{"compound": "CuBaF4", "space_group": "I4/mcm, tetragonal", "method": "r2SCAN", "mean surface energy of the equilibrium shape [J/m²]": 0.54, "flatness of the equilibrium shape": 1, "elongation of the equilibrium shape": 1.22, "sphericity of the equilibrium shape": 0.96, "formation energy of a 5 nm particle [eV per atom]": -2.949}
{"compound": "Sc4CS2", "space_group": "R-3m, rhombohedral", "method": "r2SCAN+rVV10", "mean surface energy of the equilibrium shape [J/m²]": 1.12, "flatness of the equilibrium shape": 1.035, "elongation of the equilibrium shape": 1, "sphericity of the equilibrium shape": 0.85, "formation energy of a 5 nm particle [eV per atom]": -1.314}
{"compound": "PbSi7", "space_group": "P-43m, cubic", "system": "face: (1 0 0)", "method": "PBEsol", "mean surface energy of the equilibrium shape [J/m²]": 1.01, "flatness of the equilibrium shape": 1, "elongation of the equilibrium shape": 1, "sphericity of the equilibrium shape": 0.98, "formation energy of a 5 nm particle [eV per atom]": 0.346, "share of the equilibrium shape on {100} [%]": 23}
{"compound": "In2Hf6N", "space_group": "Fm-3m, cubic", "method": "r2SCAN", "mean surface energy of the equilibrium shape [J/m²]": 1.683, "share of the equilibrium shape on its main form of face [%]": 62, "flatness of the equilibrium shape": 1, "elongation of the equilibrium shape": 1, "sphericity of the equilibrium shape": 0.93, "formation energy of a 5 nm particle [eV per atom]": -0.282}
{"compound": "V3C", "space_group": "P6322, hexagonal", "method": "r2SCAN", "mean surface energy of the equilibrium shape [J/m²]": 2.88, "share of the equilibrium shape on its main form of face [%]": 36, "flatness of the equilibrium shape": 1, "elongation of the equilibrium shape": 1.04, "sphericity of the equilibrium shape": 0.97, "formation energy of a 5 nm particle [eV per atom]": -0.059}
{"compound": "rubidium uranate", "space_group": "I4/mmm, tetragonal", "method": "r2SCAN", "mean surface energy of the equilibrium shape [J/m²]": 0.33, "share of the equilibrium shape on its main form of face [%]": 65, "flatness of the equilibrium shape": 3.34, "elongation of the equilibrium shape": 1, "sphericity of the equilibrium shape": 0.70, "formation energy of a 5 nm particle [eV per atom]": -2.776}
{"compound": "cubic Laves phase Fe2Zr", "method": "r2SCAN", "mean surface energy of the equilibrium shape [J/m²]": 2.42, "flatness of the equilibrium shape": 1, "elongation of the equilibrium shape": 1, "sphericity of the equilibrium shape": 0.98, "formation energy of a 5 nm particle [eV per atom]": 0.076}
{"compound": "orthorhombic Cu2BaSe2", "method": "r2SCAN+rVV10", "mean surface energy of the equilibrium shape [J/m²]": 0.698, "share of the equilibrium shape on its main form of face [%]": 28, "flatness of the equilibrium shape": 1.08, "elongation of the equilibrium shape": 1.07, "sphericity of the equilibrium shape": 0.94, "formation energy of a 5 nm particle [eV per atom]": -0.944}
{"compound": "Al5CoMn", "space_group": "Cmcm, orthorhombic", "method": "r2SCAN", "mean surface energy of the equilibrium shape [J/m²]": 1.562, "share of the equilibrium shape on its main form of face [%]": 22, "flatness of the equilibrium shape": 1.01, "elongation of the equilibrium shape": 1.1, "sphericity of the equilibrium shape": 0.96, "formation energy of a 5 nm particle [eV per atom]": -0.140}
{"compound": "Ni6NbZr", "space_group": "Pmm2, orthorhombic", "method": "r2SCAN", "mean surface energy of the equilibrium shape [J/m²]": 2.399, "share of the equilibrium shape on its main form of face [%]": 29, "flatness of the equilibrium shape": 1.03, "elongation of the equilibrium shape": 1.01, "sphericity of the equilibrium shape": 0.96, "formation energy of a 5 nm particle [eV per atom]": -0.099}
{"compound": "Sc2S", "space_group": "R-3m, rhombohedral", "method": "r2SCAN", "mean surface energy of the equilibrium shape [J/m²]": 0.858, "share of the equilibrium shape on its main form of face [%]": 88, "flatness of the equilibrium shape": 1.01, "elongation of the equilibrium shape": 1, "sphericity of the equilibrium shape": 0.83, "formation energy of a 5 nm particle [eV per atom]": -1.210}
{"compound": "Sc2AsSe", "space_group": "R-3m, rhombohedral", "method": "r2SCAN", "mean surface energy of the equilibrium shape [J/m²]": 0.635, "share of the equilibrium shape on its main form of face [%]": 100, "flatness of the equilibrium shape": 1, "elongation of the equilibrium shape": 1.01, "sphericity of the equilibrium shape": 0.81, "formation energy of a 5 nm particle [eV per atom]": -1.640}
{"compound": "BiTi2O6", "space_group": "P-31m", "method": "r2SCAN", "mean surface energy of the equilibrium shape [J/m²]": 0.733, "flatness of the equilibrium shape": 1.7, "elongation of the equilibrium shape": 1, "sphericity of the equilibrium shape": 0.89, "formation energy of a 5 nm particle [eV per atom]": -2.496}
{"compound": "Hf4ScN6", "space_group": "C2/m, monoclinic", "method": "r2SCAN", "mean surface energy of the equilibrium shape [J/m²]": 1.46, "share of the equilibrium shape on its main form of face [%]": 62, "flatness of the equilibrium shape": 1.041, "elongation of the equilibrium shape": 1.02, "sphericity of the equilibrium shape": 0.83, "formation energy of a 5 nm particle [eV per atom]": -1.771}
{"compound": "Ta2SrK2O7", "space_group": "I4/mmm, tetragonal", "method": "r2SCAN", "mean surface energy of the equilibrium shape [J/m²]": 0.499, "share of the equilibrium shape on its main form of face [%]": 66, "flatness of the equilibrium shape": 3.66, "elongation of the equilibrium shape": 1, "sphericity of the equilibrium shape": 0.69, "formation energy of a 5 nm particle [eV per atom]": -2.929}
{"compound": "TaTi4C4", "space_group": "C2/m, monoclinic", "method": "r2SCAN", "mean surface energy of the equilibrium shape [J/m²]": 2.09, "share of the equilibrium shape on its main form of face [%]": 64.1, "flatness of the equilibrium shape": 1.06, "elongation of the equilibrium shape": 1.05, "sphericity of the equilibrium shape": 0.83, "formation energy of a 5 nm particle [eV per atom]": -0.732}
{"compound": "ZnTa4B", "space_group": "P4/mcc, tetragonal", "method": "r2SCAN", "mean surface energy of the equilibrium shape [J/m²]": 2.86, "share of the equilibrium shape on its main form of face [%]": 26, "flatness of the equilibrium shape": 1, "elongation of the equilibrium shape": 1.05, "sphericity of the equilibrium shape": 0.97, "formation energy of a 5 nm particle [eV per atom]": -0.018}
{"compound": "Cr3TiGe2C2", "space_group": "P3m1, trigonal", "method": "PBEsol", "mean surface energy of the equilibrium shape [J/m²]": 2.06, "share of the equilibrium shape on its main form of face [%]": 36, "flatness of the equilibrium shape": 1, "elongation of the equilibrium shape": 1.2, "sphericity of the equilibrium shape": 0.94, "formation energy of a 5 nm particle [eV per atom]": -0.161}
{"compound": "NiGeTeO6", "space_group": "P42nm", "method": "r2SCAN+U+rVV10", "mean surface energy of the equilibrium shape [J/m²]": 1.68, "flatness of the equilibrium shape": 1}
{"compound": "InZnAgTe3", "space_group": "C2221, orthorhombic", "method": "r2SCAN+rVV10", "mean surface energy of the equilibrium shape [J/m²]": 0.41, "share of the equilibrium shape on its main form of face [%]": 35, "flatness of the equilibrium shape": 1.06, "elongation of the equilibrium shape": 1.03, "sphericity of the equilibrium shape": 0.92, "formation energy of a 5 nm particle [eV per atom]": -0.278}
{"compound": "BeCd3S4", "space_group": "Pmn21, orthorhombic", "method": "r2SCAN+rVV10", "mean surface energy of the equilibrium shape [J/m²]": 0.656, "share of the equilibrium shape on its main form of face [%]": 24, "flatness of the equilibrium shape": 1.01, "formation energy of a 5 nm particle [eV per atom]": -0.768}
{"compound": "ordered Cd0.8Zn0.2Te", "space_group": "I-4, tetragonal", "method": "r2SCAN+rVV10", "mean surface energy of the equilibrium shape [J/m²]": 0.38, "share of the equilibrium shape on its main form of face [%]": 67, "flatness of the equilibrium shape": 1, "elongation of the equilibrium shape": 1, "sphericity of the equilibrium shape": 0.905, "formation energy of a 5 nm particle [eV per atom]": -0.412}
{"compound": "Mo3W4V2", "space_group": "I4/mmm, tetragonal", "method": "r2SCAN", "mean surface energy of the equilibrium shape [J/m²]": 3.33, "share of the equilibrium shape on its main form of face [%]": 44, "flatness of the equilibrium shape": 1, "elongation of the equilibrium shape": 1, "sphericity of the equilibrium shape": 0.96, "formation energy of a 5 nm particle [eV per atom]": 0.320}
{"compound": "Co5Sc6", "space_group": "I4/mmm, tetragonal", "method": "r2SCAN", "mean surface energy of the equilibrium shape [J/m²]": 1.492, "share of the equilibrium shape on its main form of face [%]": 41, "flatness of the equilibrium shape": 1.76, "elongation of the equilibrium shape": 1, "sphericity of the equilibrium shape": 0.87, "formation energy of a 5 nm particle [eV per atom]": -0.069}